The reaction O-H* + Si(nPr)Cl3 → O-Si(nPr)Cl2* + HCl (first ligand exchange) on amorphous SiO2 with a surface OH concentration of 4.1 per nm² (periodic surface cell, 1.45 nm²) was studied in r2SCAN+rVV10 (remark: one patch of a glass that a learned potential made), where its d(Si-O) of the new bond, product equals 1.65 Å and its d(H-O) of the new bond, product equals 0.97 Å.
Within r2SCAN+rVV10, the etch step (*N)2Si(OH)2 + H2O(g) → (*N)Si(OH)3 + *NH (H2O breaking the Si-N back bond; once the site has reacted with 1 H2O; the site also has a dative bond to *NH2) on β-phase Si3N4(0001) with mixed surface termination, 6.0 NH2 plus 6.0 NH per nm² (1.50 nm^2 surface supercell) (remark: other bonds change too) is found to have a bond length of the newly formed Si–O bond in the product state of 1.63 Å and a bond length of the newly formed N–H bond in the product state of 1.02 Å.